Simulation summary

We ran r²SCAN on HSE06 geometries on hafnium incorporated on the aluminum sublattice neighboring an aluminum vacancy in wurtzite aluminium nitride (charge 0, spin 1, about Cs symmetry, nucleus: Hf with 5 N at 1.95 to 2.60 Å, part of the defect, 4.3 Å from the atom with the most spin) (remark: the isotropic part lacks core polarization) and found that its ¹⁷⁷Hf Fermi contact hyperfine interaction is -1.23 MHz and its axial part (A∥ − A_iso)/2 of the ¹⁷⁷Hf hyperfine tensor is 0.38 MHz. When lanthanum incorporated on the hafnium sublattice neighboring a silicon antisite on the hafnium site in hafnium(IV) silicate in I4₁/amd (charge -2, spin 1/2, about C1 symmetry, nucleus: Hf with 8 O at 2.00 to 2.36 Å, 3.94 Å from the atom with the most spin) is calculated with HSE06 (remark: the isotropic part lacks core polarization), the ¹⁷⁷Hf Fermi contact hyperfine interaction is -1.53 MHz and the axial part (A∥ − A_iso)/2 of the ¹⁷⁷Hf hyperfine tensor is -0.08 MHz. When carbon incorporated on the oxygen sublattice neighboring magnesium incorporated on the hafnium sublattice in m-hafnium(IV) oxide (charge 0, spin 1, on the O site with 3 Hf at a mean 2.08 Å, about C1 symmetry, nucleus: Hf with 6 O at 2.03 to 2.28 Å and 1 C at 2.47 Å, 2.47 Å from the atom with the most spin) is calculated with PBEsol on HSE06 geometries (remark: the ground state is unsure; the isotropic part lacks core polarization), the ¹⁷⁷Hf Fermi contact hyperfine interaction is 47.9 MHz and the axial part (A∥ − A_iso)/2 of the ¹⁷⁷Hf hyperfine tensor is 4.71 MHz. We ran HSE06 on Y on Zr's site next to a vacancy of O in HfZrO4 in Pc (polar orthorhombic phase, Hf and Zr in alternate (001) planes, charge +2, spin 1/2, on the O site with 1 Hf and 2 Zr at a mean 2.11 Å, about C1 symmetry, nucleus: Hf with 7 O at 2.05 to 2.22 Å, 2.14 Å from the atom with the most spin) (remark: the isotropic part lacks core polarization) and found that its ¹⁷⁷Hf Fermi contact hyperfine interaction is -22.7 MHz and its axial part (A∥ − A_iso)/2 of the ¹⁷⁷Hf hyperfine tensor is 0.72 MHz. When hafnium incorporated on the aluminum sublattice neighboring an oxygen interstitial in corundum (aluminum(III) oxide) (charge +2, spin 1/2, about C1 symmetry, nucleus: Hf with 7 O at 1.98 to 2.45 Å, part of the defect, 2.45 Å from the atom with the most spin) is calculated with DD-PBE0 on HSE06 geometries (remark: the isotropic part lacks core polarization), the ¹⁷⁷Hf Fermi contact hyperfine interaction is -3.67 MHz and the axial part (A∥ − A_iso)/2 of the ¹⁷⁷Hf hyperfine tensor is -0.31 MHz. We ran HSE06 on chlorine incorporated on the oxygen sublattice neighboring hafnium incorporated on the zirconium sublattice in monoclinic zirconium(IV) oxide in P2₁/c (charge 0, spin 1/2, on the O site with 3 Zr at a mean 2.09 Å, about C1 symmetry, nucleus: Hf with 6 O at 2.03 to 2.34 Å and 1 Cl at 2.42 Å, part of the defect, 4.63 Å from the atom with the most spin) (remark: hardly checked against measurements for such a metal; the isotropic part lacks core polarization) and found that its ¹⁷⁷Hf Fermi contact hyperfine interaction is 1.36 MHz and its axial part (A∥ − A_iso)/2 of the ¹⁷⁷Hf hyperfine tensor is 0.13 MHz.